Relaxed structures from a DFT study of interstitial C at the C core of the Lomer edge dislocation in SiC (F-43m)

They can include metastable forms and reference structures, such as a clean host or a free molecule. Learned potentials proposed many of the starting structures, and made any amorphous part.

The defect in the dipole's cell (C281Si280, charge -2), relaxed in r2SCAN:
561
Lattice="15.3561 -15.482 -1.5404 15.3562 15.482 1.5401 0 0 12.3218" pbc="T T T"
Si 15.32 -13.819 0.001
C 13.919 -12.654 0.001
C 16.973 -12.724 0.001
Si 15.75 -9.397 0.001
Si 18.832 -9.438 0.002
Si 12.737 -9.324 0
Si 9.728 -9.214 0
C 20.434 -8.351 0.002
C 14.275 -8.268 0.001
C 17.314 -8.305 0.002
C 8.188 -8.198 0
C 11.269 -8.212 0
Si 6.652 -5.165 0
Si 9.727 -5.164 0
Si 12.734 -5.073 0.001
Si 15.73 -4.988 0.002
Si 18.82 -4.949 0.004
Si 21.989 -4.871 -0.014
Si 25.161 -4.921 0.017
C 8.189 -4.179 0.001
C 5.183 -4.061 0
C 11.195 -4.061 0
C 14.159 -3.908 0.001
C 17.206 -3.859 0
C 20.333 -3.793 -0.002
C 23.626 -3.752 0.013
C 26.789 -3.809 0.002
Si 7.04 -1.04 0.001
Si 9.336 -1.039 0.001
Si 4.186 -0.675 0.001
Si 12.188 -0.672 0.001
Si 1.139 -0.581 0.001
Si 15.226 -0.572 0.001
Si 18.304 -0.491 0.006
Si 28.752 -0.516 0
Si 25.559 -0.386 -0.009
Si 21.385 -0.273 0.051
C 15.072 -14.906 1.541
Si 14.075 -11.567 1.541
Si 17.127 -11.63 1.542
C 18.762 -10.56 1.542
C 15.665 -10.491 1.542
C 12.675 -10.381 1.54
Si 8.189 -7.187 1.54
Si 11.274 -7.19 1.541
Si 14.288 -7.198 1.542
Si 17.327 -7.193 1.543
Si 20.44 -7.198 1.541
Si 23.548 -7.209 1.542
C 6.643 -6.178 1.54
C 9.735 -6.179 1.541
C 12.777 -6.121 1.541
C 15.786 -6.085 1.542
C 18.865 -6.077 1.544
C 21.995 -6.03 1.537
Si 8.189 -3.175 1.541
Si 5.254 -3.018 1.541
Si 11.126 -3.017 1.541
Si 14.04 -2.821 1.541
Si 17.092 -2.757 1.54
Si 20.249 -2.663 1.532
Si 26.843 -2.677 1.536
Si 23.553 -2.537 1.511
C 6.773 -2.05 1.541
C 9.603 -2.05 1.541
C 3.935 -1.758 1.541
C 12.442 -1.757 1.54
C 15.456 -1.666 1.54
C 18.546 -1.603 1.538
C 28.54 -1.613 1.539
C 21.753 -1.47 1.526
C 25.331 -1.488 1.535
Si 6.241 1.439 1.542
Si 10.137 1.436 1.542
Si 3.054 1.6 1.542
Si 13.318 1.6 1.542
Si 16.399 1.671 1.544
Si 27.651 1.753 1.539
Si 22.239 2.086 1.538
Si 24.822 2.065 1.531
C 8.182 2.41 1.542
C 4.783 2.656 1.542
C 11.587 2.658 1.542
C 14.748 2.765 1.543
C 26.38 3.035 1.537
C 20.687 3.056 1.545
C 23.54 3.314 1.537
Si 6.624 5.95 1.542
Si 9.754 5.944 1.542
Si 12.903 6.036 1.543
Si 15.978 6.087 1.543
Si 18.991 6.161 1.541
Si 22.002 6.27 1.54
C 8.191 7.108 1.542
C 11.306 7.121 1.544
C 14.418 7.177 1.542
C 17.454 7.218 1.541
C 20.461 7.273 1.541
Si 19.003 10.407 1.54
Si 12.933 10.52 1.544
Si 16.012 10.489 1.541
C 14.537 11.618 1.54
C 17.578 11.574 1.54
Si 19.395 1.789 1.557
C 17.786 2.854 1.551
Si 15.317 -13.821 3.081
C 13.917 -12.655 3.081
C 16.972 -12.725 3.082
Si 15.75 -9.397 3.082
Si 18.832 -9.438 3.082
Si 12.737 -9.325 3.081
Si 9.729 -9.214 3.08
C 14.275 -8.268 3.081
C 17.314 -8.306 3.083
C 20.433 -8.35 3.081
C 8.189 -8.197 3.08
C 11.27 -8.212 3.08
Si 6.651 -5.164 3.081
Si 9.728 -5.163 3.081
Si 12.737 -5.072 3.081
Si 15.733 -4.986 3.082
Si 18.822 -4.943 3.082
Si 21.967 -4.873 3.077
Si 25.121 -4.883 3.079
C 8.189 -4.178 3.081
C 5.181 -4.06 3.081
C 11.197 -4.06 3.081
C 14.164 -3.907 3.081
C 17.214 -3.859 3.082
C 20.338 -3.788 3.08
C 26.753 -3.795 3.08
C 23.544 -3.689 3.072
Si 7.04 -1.039 3.081
Si 9.339 -1.039 3.081
Si 4.182 -0.676 3.081
Si 12.197 -0.674 3.081
Si 1.13 -0.583 3.081
Si 15.247 -0.577 3.081
Si 18.349 -0.509 3.082
Si 28.736 -0.518 3.08
Si 21.545 -0.369 3.079
Si 25.535 -0.374 3.078
C 5.9 0.377 3.081
C 10.477 0.377 3.081
C 2.803 0.515 3.082
C 13.573 0.517 3.081
C 16.659 0.582 3.081
C 19.749 0.684 3.082
C 27.33 0.669 3.08
C 22.719 1.067 3.079
C 24.358 1.06 3.079
Si 8.185 3.58 3.082
Si 4.91 3.764 3.082
Si 11.463 3.763 3.082
Si 14.6 3.854 3.083
Si 17.642 3.929 3.087
Si 20.603 4.102 3.083
Si 26.475 4.089 3.078
Si 23.541 4.278 3.079
C 6.596 4.785 3.082
C 9.776 4.782 3.082
C 12.967 4.921 3.083
C 16.057 5.001 3.084
C 19.048 5.112 3.082
C 22.013 5.267 3.08
C 25.072 5.263 3.08
Si 11.305 8.264 3.088
Si 14.409 8.286 3.083
Si 17.446 8.284 3.081
Si 20.461 8.293 3.08
C 9.766 9.421 3.093
C 12.874 9.399 3.085
C 15.949 9.398 3.082
C 18.957 9.362 3.081
Si 14.644 12.721 3.08
Si 17.697 12.66 3.081
C 16.275 13.812 3.081
C 15.072 -14.906 4.621
Si 14.076 -11.567 4.621
Si 17.127 -11.63 4.622
C 18.763 -10.559 4.622
C 15.666 -10.491 4.622
C 12.677 -10.38 4.621
Si 8.189 -7.187 4.621
Si 11.274 -7.191 4.621
Si 14.289 -7.198 4.622
Si 17.328 -7.191 4.623
Si 20.437 -7.199 4.622
Si 23.542 -7.206 4.621
C 6.643 -6.179 4.621
C 9.735 -6.179 4.621
C 12.778 -6.121 4.621
C 15.788 -6.083 4.622
C 18.867 -6.073 4.623
C 21.989 -6.033 4.621
Si 8.19 -3.175 4.621
Si 5.253 -3.018 4.621
Si 11.128 -3.017 4.621
Si 14.044 -2.821 4.622
Si 17.098 -2.757 4.623
Si 20.254 -2.668 4.625
Si 26.831 -2.671 4.622
Si 23.538 -2.544 4.623
C 6.773 -2.05 4.621
C 9.604 -2.05 4.621
C 3.933 -1.759 4.621
C 12.445 -1.758 4.621
C 15.462 -1.667 4.622
C 18.556 -1.607 4.623
C 28.533 -1.613 4.621
C 21.767 -1.48 4.621
C 25.319 -1.484 4.622
Si 6.24 1.438 4.622
Si 10.141 1.435 4.621
Si 3.053 1.6 4.622
Si 13.325 1.597 4.622
Si 16.413 1.663 4.623
Si 19.429 1.76 4.625
Si 27.649 1.752 4.622
Si 22.246 2.079 4.622
Si 24.826 2.075 4.622
C 8.181 2.41 4.622
C 4.782 2.656 4.622
C 11.591 2.656 4.621
C 14.756 2.761 4.621
C 17.805 2.839 4.62
C 26.383 3.04 4.621
C 20.695 3.051 4.619
C 23.54 3.316 4.62
Si 9.751 5.945 4.622
Si 6.622 5.95 4.622
Si 12.901 6.036 4.623
Si 15.976 6.09 4.621
Si 18.99 6.164 4.62
Si 22.003 6.272 4.62
C 8.188 7.11 4.622
C 11.303 7.121 4.625
C 14.415 7.179 4.622
C 17.452 7.22 4.621
C 20.462 7.274 4.62
Si 18.999 10.408 4.621
Si 12.912 10.53 4.621
Si 16.002 10.492 4.621
C 14.521 11.621 4.621
C 17.571 11.575 4.621
Si 15.32 -13.819 6.161
C 13.92 -12.653 6.161
C 16.974 -12.724 6.162
Si 15.751 -9.396 6.162
Si 18.832 -9.437 6.163
Si 12.737 -9.325 6.162
Si 9.728 -9.215 6.161
C 14.276 -8.268 6.162
C 17.315 -8.304 6.163
C 20.434 -8.349 6.163
C 8.188 -8.199 6.161
C 11.27 -8.212 6.161
Si 6.651 -5.165 6.161
Si 9.728 -5.164 6.161
Si 12.737 -5.072 6.162
Si 15.735 -4.985 6.163
Si 18.824 -4.942 6.165
Si 21.969 -4.873 6.167
Si 25.122 -4.885 6.161
C 8.189 -4.179 6.161
C 5.181 -4.061 6.161
C 11.197 -4.06 6.162
C 14.164 -3.907 6.162
C 17.215 -3.858 6.165
C 20.339 -3.79 6.168
C 26.753 -3.795 6.161
C 23.55 -3.696 6.167
Si 7.04 -1.039 6.162
Si 9.339 -1.039 6.162
Si 4.182 -0.676 6.161
Si 12.198 -0.674 6.162
Si 1.13 -0.582 6.161
Si 15.248 -0.576 6.163
Si 18.352 -0.507 6.167
Si 28.735 -0.518 6.162
Si 21.534 -0.368 6.168
Si 25.533 -0.374 6.167
C 5.901 0.377 6.162
C 10.477 0.377 6.162
C 2.803 0.515 6.162
C 13.573 0.517 6.162
C 16.659 0.582 6.163
C 19.749 0.688 6.161
C 27.33 0.67 6.162
C 22.714 1.067 6.163
C 24.356 1.061 6.163
Si 8.184 3.58 6.162
Si 4.91 3.764 6.162
Si 11.463 3.762 6.161
Si 14.6 3.853 6.16
Si 17.641 3.93 6.155
Si 20.602 4.102 6.158
Si 26.477 4.091 6.161
Si 23.541 4.282 6.159
C 6.596 4.785 6.162
C 9.775 4.781 6.161
C 12.968 4.919 6.16
C 16.056 5.002 6.156
C 19.048 5.113 6.157
C 22.013 5.269 6.158
C 25.074 5.265 6.159
Si 11.295 8.274 6.16
Si 14.404 8.288 6.161
Si 17.443 8.285 6.161
Si 20.46 8.292 6.161
C 9.745 9.443 6.159
C 12.865 9.405 6.161
C 15.944 9.4 6.161
C 18.955 9.362 6.161
Si 14.637 12.721 6.161
Si 17.694 12.66 6.161
C 16.271 13.811 6.161
C 15.081 -14.904 7.701
Si 14.076 -11.567 7.702
Si 17.128 -11.63 7.702
C 18.763 -10.559 7.703
C 15.666 -10.49 7.702
C 12.675 -10.381 7.702
Si 8.189 -7.188 7.701
Si 11.274 -7.191 7.701
Si 14.289 -7.198 7.702
Si 17.329 -7.19 7.704
Si 20.441 -7.197 7.705
Si 23.55 -7.21 7.7
C 6.643 -6.18 7.701
C 9.735 -6.18 7.701
C 12.777 -6.122 7.701
C 15.787 -6.084 7.702
C 18.869 -6.072 7.705
C 21.996 -6.031 7.707
Si 8.189 -3.175 7.701
Si 5.254 -3.018 7.701
Si 11.126 -3.017 7.702
Si 14.041 -2.821 7.703
Si 17.097 -2.752 7.707
Si 20.252 -2.653 7.713
Si 26.841 -2.675 7.706
Si 23.549 -2.542 7.734
C 6.773 -2.05 7.701
C 9.604 -2.05 7.702
C 3.935 -1.758 7.702
C 12.442 -1.758 7.702
C 15.458 -1.666 7.704
C 18.553 -1.601 7.708
C 28.54 -1.613 7.703
C 21.766 -1.493 7.692
C 25.328 -1.488 7.707
Si 6.241 1.439 7.702
Si 10.137 1.436 7.701
Si 3.055 1.601 7.702
Si 13.318 1.6 7.701
Si 16.402 1.672 7.701
Si 19.398 1.786 7.7
Si 27.652 1.754 7.703
Si 22.236 2.09 7.701
Si 24.826 2.076 7.705
C 8.181 2.41 7.701
C 4.783 2.656 7.702
C 11.586 2.658 7.701
C 14.747 2.765 7.7
C 17.784 2.859 7.686
C 26.384 3.04 7.701
C 20.687 3.06 7.692
C 23.541 3.32 7.697
Si 9.752 5.945 7.7
Si 6.623 5.95 7.702
Si 12.902 6.035 7.697
Si 15.978 6.086 7.698
Si 18.99 6.16 7.699
Si 22.001 6.269 7.7
C 8.188 7.109 7.7
C 11.304 7.119 7.695
C 14.416 7.177 7.699
C 17.453 7.218 7.7
C 20.461 7.272 7.7
Si 18.999 10.408 7.701
Si 12.913 10.53 7.701
Si 16.002 10.491 7.701
C 14.521 11.62 7.701
C 17.571 11.575 7.701
Si 15.321 -13.818 9.242
C 13.92 -12.654 9.242
C 16.975 -12.724 9.242
Si 15.75 -9.396 9.242
Si 18.833 -9.438 9.243
Si 12.737 -9.324 9.242
Si 9.728 -9.215 9.241
C 20.435 -8.351 9.243
C 14.276 -8.268 9.242
C 17.315 -8.305 9.243
C 8.187 -8.199 9.241
C 11.269 -8.212 9.242
Si 6.652 -5.165 9.241
Si 9.727 -5.165 9.241
Si 12.735 -5.073 9.241
Si 15.731 -4.987 9.242
Si 18.827 -4.941 9.245
Si 25.169 -4.933 9.218
C 8.189 -4.179 9.241
C 5.184 -4.061 9.242
C 11.195 -4.061 9.242
C 14.16 -3.907 9.242
C 17.208 -3.858 9.245
C 23.646 -3.781 9.218
C 26.791 -3.812 9.238
Si 7.04 -1.04 9.242
Si 9.336 -1.039 9.242
Si 4.186 -0.675 9.242
Si 12.188 -0.672 9.242
Si 1.139 -0.581 9.241
Si 15.229 -0.571 9.242
Si 18.332 -0.478 9.238
Si 28.751 -0.515 9.241
Si 21.612 -0.386 9.243
C 5.902 0.378 9.242
C 10.47 0.378 9.242
C 2.808 0.517 9.242
C 13.56 0.521 9.242
C 16.631 0.592 9.241
C 27.342 0.672 9.241
C 19.675 0.757 9.213
C 22.717 1.098 9.233
C 24.362 1.062 9.244
Si 8.184 3.581 9.242
Si 4.911 3.764 9.242
Si 11.46 3.764 9.241
Si 14.596 3.855 9.24
Si 17.638 3.927 9.237
Si 20.599 4.098 9.238
Si 26.475 4.09 9.243
Si 23.539 4.278 9.241
C 6.596 4.785 9.242
C 9.775 4.783 9.241
C 12.965 4.922 9.24
C 16.054 5.001 9.24
C 19.046 5.111 9.24
C 22.01 5.267 9.241
C 25.072 5.263 9.242
Si 11.308 8.26 9.232
Si 14.41 8.284 9.239
Si 17.446 8.282 9.24
Si 20.46 8.29 9.241
C 9.771 9.413 9.224
C 12.876 9.397 9.237
C 15.95 9.397 9.24
C 18.957 9.361 9.241
Si 14.644 12.721 9.242
Si 17.697 12.659 9.242
C 16.276 13.812 9.242
Si 21.997 -4.872 9.259
C 20.342 -3.777 9.258
Si 25.547 -0.384 9.25
C 22.672 -1.467 10.488
C 15.08 -14.904 10.783
Si 14.076 -11.567 10.782
Si 17.128 -11.63 10.783
C 18.763 -10.559 10.783
C 15.666 -10.491 10.783
C 12.675 -10.38 10.782
Si 8.189 -7.188 10.781
Si 11.273 -7.191 10.782
Si 14.289 -7.198 10.782
Si 17.328 -7.192 10.783
Si 20.441 -7.199 10.784
Si 23.555 -7.212 10.783
C 6.643 -6.179 10.782
C 9.735 -6.18 10.782
C 12.777 -6.121 10.782
C 15.787 -6.084 10.783
C 18.868 -6.076 10.784
C 22 -6.041 10.784
Si 8.188 -3.176 10.782
Si 5.257 -3.018 10.782
Si 11.12 -3.018 10.782
Si 14.021 -2.821 10.782
Si 17.039 -2.749 10.783
Si 23.902 -2.668 10.772
Si 26.951 -2.686 10.78
Si 20.09 -2.648 10.797
C 6.774 -2.05 10.782
C 9.599 -2.05 10.782
C 3.942 -1.758 10.782
C 12.429 -1.756 10.782
C 15.423 -1.662 10.783
C 18.453 -1.586 10.786
C 28.597 -1.614 10.782
C 25.508 -1.519 10.783
C 21.284 -1.271 10.829
Si 6.241 1.439 10.782
Si 10.134 1.437 10.782
Si 3.055 1.601 10.783
Si 13.314 1.602 10.782
Si 16.394 1.673 10.78
Si 19.394 1.785 10.763
Si 27.651 1.754 10.781
Si 22.233 2.081 10.774
Si 24.818 2.071 10.783
C 8.181 2.411 10.782
C 4.784 2.656 10.783
C 11.584 2.659 10.782
C 14.743 2.767 10.782
C 17.781 2.855 10.785
C 26.38 3.037 10.784
C 20.685 3.055 10.781
C 23.536 3.317 10.784
Si 9.754 5.945 10.781
Si 6.625 5.95 10.783
Si 12.902 6.036 10.781
Si 15.978 6.086 10.781
Si 18.99 6.159 10.781
Si 22.001 6.268 10.781
C 8.191 7.108 10.782
C 11.306 7.12 10.779
C 14.418 7.177 10.781
C 17.454 7.217 10.781
C 20.461 7.272 10.781
Si 19.003 10.406 10.781
Si 12.935 10.52 10.777
Si 16.012 10.488 10.78
C 14.538 11.618 10.781
C 17.578 11.574 10.782
C 5.902 0.378 12.323
C 10.471 0.378 12.323
C 2.808 0.517 12.323
C 13.561 0.521 12.323
C 16.631 0.593 12.325
C 27.341 0.67 12.322
C 24.343 1.036 12.315
C 22.683 1.066 12.316
Si 8.185 3.581 12.323
Si 4.911 3.764 12.323
Si 11.461 3.764 12.323
Si 14.596 3.856 12.323
Si 17.639 3.929 12.324
Si 20.599 4.098 12.321
Si 26.475 4.09 12.321
Si 23.539 4.28 12.32
C 6.597 4.785 12.323
C 9.776 4.783 12.323
C 12.966 4.922 12.323
C 16.054 5.002 12.324
C 19.046 5.111 12.323
C 22.01 5.267 12.323
C 25.072 5.263 12.322
Si 11.309 8.264 12.323
Si 14.412 8.284 12.322
Si 17.447 8.282 12.322
Si 20.461 8.291 12.322
C 9.772 9.421 12.323
C 12.88 9.398 12.322
C 15.952 9.397 12.322
C 18.958 9.361 12.322
Si 14.68 12.719 12.322
Si 17.709 12.659 12.322
C 16.296 13.813 12.322
C 19.673 0.739 12.351
